[PBEsol ΔSCF on r²SCAN+rVV10 geometries] amorphous SiO2 with 4.1 OH per nm², N atom (in C4H12N, which has no bond to the surface; bonded to 3 H and C; donating 2 H bonds to O) of reacted tBuNH2 (turned into C4H12N (with H from the slab, with no bond to the surface)), coverage 0.69 per nm² (remark: not checked against measurements; one small patch, and a learned potential made the glass; the surface is metastable, as it has a lower form; other products may be lower): core-level N 1s binding-energy shift (relative to N bonded to 2 H and C in gaseous tBuNH2) = 2.60 eV
[HSE06 on r²SCAN geometries] a-InGaZnO (In:Ga:Zn = 2:1:3), In atom (bonded to 6 O; 3.48 Å from the defect) at an O vacancy holding two H (charge 0; as two H on metals; the missing O was bonded to 1 In and 2 Zn; nearest metals Zn at 2.2 Å, In at 2.2 Å, Zn at 2.4 Å, In at 2.9 Å and Zn at 3.2 Å) (remark: such values missed their lab check, which had only other elements; a learned potential made the glass): nuclear quadrupole interaction constant C_Q(¹¹⁵In) = -91 MHz